First-principles data

According to PBE0@PBE, the (001) surface of KF [Fm-3m] (5.4 Å film) has an ionization energy of 8.13 eV. Experiment gives KF (Fm-3m) an ionisation energy of 10.44 eV (photoelectric threshold).
According to MACE-MPA-0 (machine-learned potential), Hf5Zr2N7 [C2/m] has a formation enthalpy of -1.80 eV atom⁻¹.